First-principles data

LiSc2Os [Fm-3m] by DFT (r2SCAN) -> net magnetic moment 0.0 μB/atom
antiperovskite Ba3SnO by r²SCAN+rVV10 -> net magnetic moment 0.0 μB/atom